Simulation summary

| Compound | Space group | Case | Functional | Lowest optical phonon at the zone centre (negative if imaginary) [cm⁻¹] |
|---|---|---|---|---|
| NbSF<sub>2</sub> | P4/mmm | - | SevenNet-l3i5 (machine-learned potential) | 103.6 |
| B<sub>2</sub>AsSb | P3m1 | -1.6% biaxial strain in the (0001) plane | DFT (PBE) | 108.4 |
| ZrTiO4 | I-4m2 | - | DFT (PBE) | -172.4 |
| AlGaInN<sub>3</sub> | P3m1 | - | MACE-MPA-0 (machine-learned potential) | 90.72 |
| cinnabar HgTe | - | - | DFT (PBEsol) | 22.01 |
| Cd<sub>2</sub>HgS<sub>2</sub>Se | P3m1 | - | DFT-LDA | 26.96 |
| ordered Si<sub>0.5</sub>Ge<sub>0.5</sub> | R-3m | -0.5% biaxial strain in the (11-20) plane | GFN1-xTB (tight binding) | 63.60 |
| CuAu-ordered GaP<sub>0.5</sub>As<sub>0.5</sub> | - | - | DFT (PBEsol) | 85.51 |
| WNbSi<sub>4</sub> | C2/m | - | PET-OMat-S (machine-learned potential) | 167.3 |
| Cd2HgS3 | Imm2 | -1.5% biaxial strain in the (001) plane | DFT (PBE) | 30.01 |
| Ta<sub>2</sub>SrSnO<sub>6</sub> | P4/mmm | - | DFT (PBEsol) | -41.82 |
| HfZn<sub>2</sub>GeO<sub>6</sub> | R3 | - | SevenNet-0 (machine-learned potential) | 86.04 |
| YGdN<sub>2</sub> | P-6m2 | at 10 GPa | PET-OMat-S (machine-learned potential) | 151.2 |
| Al<sub>2</sub>GaInSbAs<sub>3</sub> | Amm2 | - | MACE-MPA-0 (machine-learned potential) | 44.45 |
| GaInPSb | Pmm2 | - | PW91 | 55.36 |
| CuH | P63mc | +1% biaxial strain in the (10-10) plane | DFT (PBEsol) | 89.65 |